Computed values

Formula	Symmetry	System	Functional	Remark	Result
a-GaZnO (Ga:Zn = 1:2)	-	nearest metal to an H on metal at an O vacancy holding one H (charge +1)	r2SCAN ΔSCF	not checked against measurements; a learned potential made the glass; some sites include a lasting rearrangement of the glass	1σ width of the Ga 2p core-level shift (CLS) distribution for the 4 sites where that species is Ga 0.14 eV
β-Si3N4(0001) with NH2 and NH coverages of 6.0 and 6.0 nm⁻²	-	band of the rock of CH3 bonded to C (the lower in wavenumber of 2 such; 2 modes per cell) at the reacting site after the step N-H* + Hf(MeCp)2Me(OMe) → N-Hf(MeCp)2(OMe)* + CH4, 1.5 nm² cell	rev-vdW-DF2	not checked against measurements; the product may have lower forms	IR intensity per cell from the dynamic dipole normal to the surface 0.6 km/mol
monoclinic hafnium oxide	P2_1/c, #14	interstitial Hf (Hf(i)), net spin 1 μB at charge +1 and 0 μB at charge 0, in a metastable form at charge 0	DFT-HSE06	-	(0/+) charge transition level above the VBM 4.87 eV; (0/+) charge transition level below the CBM 0.85 eV
monoclinic ZrO2	P21/c	As on Zr's site, charge -2, spin 1/2, about C1 symmetry, nucleus: O with 3 Zr at 2.06 to 2.17 Å, 3.34 Å from the atom with the most spin	DFT-HSE06	this charge is never the stable one	isotropic hyperfine interaction with the oxygen-17 nucleus -10.6 MHz; ¹⁷O dipolar hyperfine coupling T (A∥ = a_iso + 2T) -2.75 MHz; spin-up minus spin-down electron count in the atom's Voronoi cell 0.033 electrons; Ns↑ − Ns↓ in the atom's PAW sphere 0.001 electrons; p-orbital spin population in the atom's PAW sphere 0.012 electrons
clean Mo(110)	-	1-hexyne adsorbed, 1.12 nm² cell	r2SCAN+rVV10	-	shortest distance from the molecule's C to the surface's Mo 2.14 Å; largest adsorption-induced C–C bond stretch in the molecule 18 %; Bader charge of the adsorbate -1.24 e
the gas-phase dissociative electron attachment e⁻ + SnMe3(vinyl) → SnMe2(vinyl) + CH3⁻	-	-	r2SCAN-D4//ωB97X-D3(BJ)	not checked against measurements	0 K thermochemical threshold energy 2.78 eV
amorphous oxide with a metal composition of In:Ga:Zn = 2:3:1	-	In atom (bonded to 5 O at 2.13 to 2.18 Å), defect-free, quenched sample 1	r2SCAN with semicore states	such values missed their lab check, which had only other elements; a learned potential made the glass	¹¹⁵In quadrupolar coupling constant C_Q -158 MHz
SiH3CH2CHCH2/NiSi(010) (Ni/Si-terminated, axis convention b < a < c)	-	-	detailed balance with unit sticking on r2SCAN+rVV10//rev-vdW-DF2	the same calculation in rev-vdW-DF2 missed its lab check on binding energies	desorption rate constant at 200 °C, log10(k/s⁻¹) -13.9; desorption rate constant at 300 °C, log10(k/s⁻¹) -8.0; desorption rate constant at 400 °C, log10(k/s⁻¹) -3.8
porous organosilicate glass (SiCOH) with two methyl groups to three Si (modelled as Si27C18O45H54)	-	one N2 molecule, at one cell's bottleneck, centred 2.87 Å from the nearest atom of the undisturbed glass, closest contact N to H 2.90 Å	transition-state theory on r2SCAN+rVV10	not checked against measurements; the glass is a bond-switching model; may be far too high, as there is hardly a barrier; a lower path may be missing; the top is approximate, as no saddle converged; uncertain by an order of magnitude or more; a real film may be far more permeable	log10(P in mol/m/s/Pa) for the given cell, dilute-gas regime, 25 °C -11.3; log10(P in mol/m/s/Pa) for the given cell, dilute-gas regime, 200 °C -11.7; log10(P in mol/m/s/Pa) for the given cell, dilute-gas regime, 400 °C -11.9
gas-phase reaction cyclo[C(CH3)CH2CH2CH2CH2CH] → cyclo[C(CH3)CHCH2CH2CHCH] + H2	-	-	ωB97M(2)//PBE0-D3(BJ)	the same calculation in ωB97M-V missed its lab check on main-group barriers	activation enthalpy at 298 K (one step) 266.8 kJ mol⁻¹
α-cristobalite SiO2(101) with 4.9 Cl per nm²	-	recoil ejection of O from the surface, kick along the outward normal to the O atom, which has 2 O-Si bonds to the surface and lies 1.87 Å below the highest atom, 1.63 nm² cell at 0 K	DFT-r2SCAN	-	mean length of its O-Si bonds to the surface (before the kick) 1.61 Å; atoms-in-molecules (AIM) charge on the kicked O before the impulse -1.61 e; pre-recoil average Bader net charge of the silicon atoms bonded to it 3.21 e
amorphous In-Zn oxide (In:Zn = 1:5)	-	O atom (of those within 4 Å) whose 1s level changes most at interstitial H (charge -1)	LAK on r2SCAN geometries	such values missed their lab check; a learned potential made the glass; most sites probably have a lower form	mean abs(C_Q) of ¹⁷O over 8 sites 2.82 MHz; 8-site minimum of the magnitude of C_Q = eQV_zz/h for O-17 1.81 MHz; unsigned ¹⁷O QCC (C_Q), max. over 8 sites 5.13 MHz; ¹⁷O C_Q magnitude std. dev. (1σ, 8 sites) 1.06 MHz